First-principles data

Q: What does BEEF-vdW give for the (110) surface of MgRhCuSn [F-43m] (11.1 Å film)?
A: The density of states within about 0.2 eV of the Fermi level is 0.440 states/eV per atom.

Q: What does r2SCAN give for ScS [P6₃/mmc]?
A: The lattice constant a is 3.642 Å, the lattice constant c is 12.37 Å, the density is 3.601 g/cm³, the mean distance to the nearest neighbour is 2.579 Å and the shortest distance between two atoms is 2.546 Å.
Measurements on ScS (Fm-3m) find a density of 3.66 g/cm³ (x-ray).

Q: What does r2SCAN give for Zr at the Ti position (Zr_Ti) (site 2 of 2) in Ti₃C₂N [C2/m] (1 in 15)?
A: The density of states within about 0.4 eV of the Fermi level is 0.253 states/eV per atom.

Task: estimate the LDA result for a sheet of In2S3 [Pbam] (2 layers).
Answer: ionization energy 6.39 eV

Task: estimate the r2SCAN result for Ba substituting for Y in A-type Y2O3 [P-3m1] (1 in 18).
Answer: lattice constant a 3.694 Å, lattice constant c 5.880 Å, mean distance from the doped site to its 7 nearest neighbours 2.631 Å and change in volume per atom 2.667 %

Q: What does PBEsol give for a (110)-oriented NiVO₄ surface [C2/c] (9.0 Å film) (remark: doubtful)?
A: The surface energy is 0.77 J/m².

Task: estimate the N12 result for Ni at the Fe position (Ni_Fe) in Y₂FeIr₄P₃ [P4̄m2] (1 in 4) (remark: doubtful: it includes the strain energy of another functional's geometry).
Answer: substitution energy -0.18 eV

Task: estimate the PET-OMat-S+D3(BJ) (machine-learned potential) result for a free-standing 2D crystal of GaGeSe [R3̄m] (1 layer).
Answer: formation energy -0.32 eV per atom

Task: estimate the r2SCAN result for a neutral missing Hf atom (V_Hf) (site 1 of 2) in Hf₃ZrNb₂N₆ [P6̄m2] (48-atom cell).
Answer: density of states within about 0.4 eV of the Fermi level 0.268 states/eV per atom

Task: estimate the HISS result for a (010)-oriented Ca₃Pd₄Sn₂ surface [C2/m] (4.5 Å film) (remark: doubtful: it includes the strain energy of another functional's geometry).
Answer: surface energy 0.93 J/m²

Q: What does optPBE-vdW give for Zr substituting for Sc in ScPdNi4 [F-43m] (1 in 4)?
A: The substitution energy is -0.25 eV.

Q: What does r2SCAN give for a neutral missing Se atom (V_Se) (site 4 of 5) in a sheet of Zr₄SnSe₁₀ (30-atom cell, from the pure elements)?
A: The formation energy is 1.20 eV.

Task: estimate the PBEsol result for LaRh₄Ge₂ [P4₂/mnm].
Answer: density of states within about 0.4 eV of the Fermi level 0.698 states/eV per atom

Task: estimate the MACE-MPA-0 (machine-learned potential) result for Ge substituting for Si (site 3 of 3) in La2MnIr3Si4 [C222] (1 in 12).
Answer: substitution energy 0.39 eV

Q: What does mBEEF give for Co2PtNi2Al3 [Cmmm]?
A: The density of states within about 0.4 eV of the Fermi level is 0.768 states/eV per atom.

Q: What does r2SCAN give for Ni at the Ru position (Ni_Ru) (site 4 of 4) in Ru₂Co₃ [P3m1] (25% Ni)?
A: The density of states within about 0.4 eV of the Fermi level is 1.007 states/eV per atom, the spin polarisation near the Fermi level is -19.81 %, the net spin moment of the cell is 9.761 μB and the largest spin moment on one atom is 1.917 μB.

Q: What does r2SCAN give for the (001) surface of YCu3P2 [C2/m] (12.7 Å film)?
A: The work function is 2.50 eV.

Q: What does PBEsol give for Zr₂NbAg [P4/mmm]?
A: The density of states within about 0.2 eV of the Fermi level is 1.045 states/eV per atom, the mean Fermi velocity is 3.231 10⁵ m/s, the shear modulus (Hill average) is 33.73 GPa, the Young's modulus (Hill average) is 92.47 GPa, the elastic constant C11 is 154.1 GPa and the elastic constant C12 is 127.4 GPa.

Q: What does HSE06 give for Zr₅TiPt₄Ni₂ [Pm]?
A: The calculated band gap is 0.00 eV.

Q: What does PBEsol give for PdNiCuSn [I4̄m2]?
A: The density of states within about 0.4 eV of the Fermi level is 0.442 states/eV per atom.

Task: estimate the PBEsol result for N at the O position (N_O) (site 6 of 7) in BaMn₃O₆ [C2/m] (1 in 24) (remark: not the ground state).
Answer: density of states within about 0.4 eV of the Fermi level 0.387 states/eV per atom, spin polarisation near the Fermi level -14.43 %, net spin moment of the cell 39.14 μB and largest spin moment on one atom 3.066 μB

Task: estimate the LDA result for a (010) film of TaPt2Si3 (about 9 Å thick (on the ordered crystal's own axes), with Ti for the outermost Ta).
Answer: calculated band gap 0.00 eV

Q: What does PBEsol+DMFT give for a (110)-oriented Ti₃Fe₂Pd surface [P4/mmm] (6.1 Å film)?
A: The largest lasting moment of a d shell in the paramagnet is 0.235 μB, the largest instantaneous moment of a d shell is 1.788 μB and the mass enhancement of the quasiparticles is 1.286.

Q: What does r2SCAN give for VW₂Pd₁₂ [I4/m]?
A: The volume is 14.7 Å³ per atom.